## Sn2GeSi (P3m1), neutral Sn_Ge defect (next to 1 Ge and 3 Sn), 32-atom supercell, elemental reference states
WC results
remark: doubtful: it includes the strain energy of another functional's geometry
defect formation energy: 0.29 eV